Computed values

When a neutral Na vacancy in NaFeAlH6 (P312) (72-atom cell, from the pure elements) is calculated with DFT (PBEsol), the defect formation energy is 1.9 eV.

When the point defect V_Se^0 (site 1 of 4) in ordered In0.25Ga0.75Se (#25) (32-atom cell, from the pure elements) is calculated with PET-OMAD-S (machine-learned potential) (remark: doubtful: it includes the strain energy of another functional's geometry), the defect formation energy is 3.0 eV.

When the point defect V_Al^0 in AlAg6 (#148) (28-atom cell, Al-rich) is calculated with MACE-MPA-0 (machine-learned potential), the defect formation energy is 1.0 eV.

We ran DFT (LDA) on the point defect Na_Hg^0 in HgNaF3 (#161) (40-atom cell, from the pure elements) (remark: doubtful: it includes the strain energy of another functional's geometry) and found that its defect formation energy is -1.8 eV.

When a neutral H interstitial in Ba2MgSeO6 (Fm-3m) (40-atom cell, from the pure elements) is calculated with SevenNet-0 (machine-learned potential), the defect formation energy is -0.3 eV.

We ran r²SCAN+D3(BJ) on the point defect V_Cu^0 (14-fold site) in Ga2Cu5Mg (#123) (32-atom cell, from the pure elements) (remark: doubtful: it includes the strain energy of another functional's geometry) and found that its defect formation energy is 0.5 eV.

When a neutral La vacancy (next to 3 As, 2 Bi and 1 Sb) in La4As2SbBi (P2/m) (32-atom cell, from the pure elements) is calculated with hybrid DFT (HSE06) (remark: doubtful: it includes the strain energy of another functional's geometry), the defect formation energy is 6.4 eV.

When the point defect In_La^0 (next to 3 Ge and 4 In) in InLa2Ge (#38) (28-atom cell, from the pure elements) is calculated with DFT (PBEsol), the defect formation energy is 1.1 eV.

When a neutral F vacancy (site 2 of 3) in CrOF3 (P41) (40-atom cell, from the pure elements) is calculated with hybrid DFT (HSE06), the defect formation energy is 2.4 eV.

We ran DFT (PBEsol) on the point defect V_Sc^0 in Sc4PS4 (#87) (36-atom cell, from the pure elements) and found that its defect formation energy is 4.1 eV.

We ran optPBE-vdW on the point defect In_Te^0 in In7Te (#225) (32-atom cell, Te-rich) (remark: doubtful: it includes the strain energy of another functional's geometry) and found that its defect formation energy is 0.4 eV.

We ran optPBE-vdW on the point defect V_S^0 (site 4 of 4) in ordered In1.5Ga1.5S4 (#44) (28-atom cell, from the pure elements) (remark: doubtful: it includes the strain energy of another functional's geometry) and found that its defect formation energy is 1.4 eV.

When the point defect V_Ga^0 (site 2 of 3) in Ga3BN2P2 (#156) (32-atom cell, from the pure elements) is calculated with PET-MAD-S 1.6 (machine-learned potential), the defect formation energy is 1.1 eV.

When the point defect Vac_Cu^0 in CuPdV3 (#107) (25-atom cell, from the pure elements) is calculated with r²SCAN+SOC (remark: doubtful: it includes the strain energy of another functional's geometry), the defect formation energy is 1.2 eV.

When the point defect V_O^0 in K2Rb2OBr2 (#139) (35-atom cell, from the pure elements) is calculated with DFT (r2SCAN), the defect formation energy is 4.9 eV.

We ran DFT (r2SCAN) on the point defect V_Al^0 (site 3 of 4) in Al4Ga2As3Sb3 (#6) (24-atom cell, from the pure elements) (remark: doubtful) and found that its defect formation energy is 2.4 eV.

When a neutral Cr-on-Pd antisite (site 4 of 5) in CrPd14Te (P4/mmm) (32-atom cell, from the pure elements) is calculated with hybrid DFT (HSE06) (remark: doubtful: it includes the strain energy of another functional's geometry), the defect formation energy is -0.2 eV.

We ran r²SCAN-L on the point defect Sr_Te^0 in Ga2SrSe2Te2 (#66) (28-atom cell, from the pure elements) (remark: doubtful: it includes the strain energy of another functional's geometry) and found that its defect formation energy is 0.9 eV.

We ran hybrid DFT (HSE06) on the point defect V_O^0 in Cu7YO12 (#204) (40-atom cell, from the pure elements) (remark: doubtful: it includes the strain energy of another functional's geometry) and found that its defect formation energy is -0.1 eV.

We ran mBEEF on the point defect F_i^0 in HPbOI (#12) (32-atom cell, from the pure elements) (remark: doubtful: it includes the strain energy of another functional's geometry) and found that its defect formation energy is -1.1 eV.

We ran r²SCAN+SOC on the point defect V_Hf^0 (site 1 of 3) in In3Hf5 (#65) (32-atom cell, In-rich) (remark: doubtful: it includes the strain energy of another functional's geometry) and found that its defect formation energy is 1.5 eV.

We ran PET-MAD-S 1.6 (machine-learned potential) on the point defect V_Sb^0 in ZrHfCSb (#186) (32-atom cell, from the pure elements) and found that its defect formation energy is 2.1 eV.

When the point defect V_Co^0 (next to 8 Co, 1 Nb, 1 Ta and 2 Ti) in Co9NbTaTi (#38) (24-atom cell, from the pure elements) is calculated with MACE-MPA-0 (machine-learned potential) (remark: doubtful: the cells may differ in a second way, such as a distortion that only some of them made, so their differences needn't come from the stated change), the defect formation energy is 1.8 eV.

We ran hybrid DFT (HSE06) on the point defect Hf_Ti^0 in ordered Hf0.5Ti0.5Cr2 (#216) (24-atom cell, from the pure elements) (remark: doubtful: it includes the strain energy of another functional's geometry) and found that its defect formation energy is 0.1 eV.

We ran r²SCAN-L on the point defect Ir_Sc^0 (next to 4 Al, 4 Ir and 6 Sc) in Al3IrSc4 (#47) (32-atom cell, from the pure elements) (remark: doubtful: it includes the strain energy of another functional's geometry) and found that its defect formation energy is 0.8 eV.

We ran hybrid DFT (HSE06) on a neutral N vacancy in SrNi2Si2N (I4/mmm) (30-atom cell, from the pure elements) (remark: doubtful: it includes the strain energy of another functional's geometry) and found that its defect formation energy is 2.5 eV.

When the point defect V_Pt^0 (next to 4 Al, 4 Mn and 4 Ti) in Al2PdPt2MnTi2 (#115) (32-atom cell, from the pure elements) is calculated with PET-MAD-S 1.6 (machine-learned potential) (remark: doubtful: it relaxed to a cell whose proportions differ from the given one's by over 8%), the defect formation energy is 2.1 eV.

We ran DFT (PBEsol) on the point defect Ge_B^0 in Nb2BGe (#194) (32-atom cell, from the pure elements) (remark: doubtful) and found that its defect formation energy is 2.5 eV.

We ran HSE06+D3(BJ) on the point defect V_Se^0 (site 1 of 3) in ordered InSe0.75S0.25 (#164) (48-atom cell, from the pure elements) (remark: doubtful: it includes the strain energy of another functional's geometry) and found that its defect formation energy is 2.8 eV.

We ran BEEF-vdW on a neutral Co vacancy (next to 4 B, 4 Co, 4 Fe and 3 Ni) in Fe4Co3NiB4 (Amm2) (36-atom cell, from the pure elements) (remark: doubtful: it includes the strain energy of another functional's geometry) and found that its defect formation energy is 1.7 eV.

When the point defect Au_In^0 in In2Zn2Au4Ca3 (#164) (33-atom cell, from the pure elements) is calculated with SevenNet-0 (machine-learned potential), the defect formation energy is 0.2 eV.

When the point defect V_Au^0 in AuLaS2 (#51) (32-atom cell, from the pure elements) is calculated with DFT (r2SCAN), the defect formation energy is 1.2 eV.